Computed values

The point defect La_Zr in monoclinic ZrO2 in P21/c (charge +2, spin 3/2, about C1 symmetry, nucleus: Zr with 7 O at 2.01 to 2.35 Å, 7.51 Å from the atom with the most spin) was studied in PBEsol on HSE06 geometries (remark: a lower, rearranged state exists; the isotropic part lacks core polarization), where its anisotropic component (A∥ − A_iso)/2 of the ⁹¹Zr hyperfine tensor equals -0.54 MHz.